According to HSE, the •Ga≡As3 defect near the Al2O3/In0.5Ga0.5As(110) interface (1.2 Å into the In0.5Ga0.5As from interface 1, the upper (110) face of In0.5Ga0.5As against Al2O3, total charge +1, reaction: Ga-H + H in a bond of the channel → bare Ga + H2) (remark: one path at one site in one model; the bonds that change differ from those named; the reactants have a lower arrangement; not checked against measurements) has an energy of the initial configuration referenced to the lone neutral dangling bond, a free H2 molecule and a hole at the In0.5Ga0.5As VBM of -0.31 eV.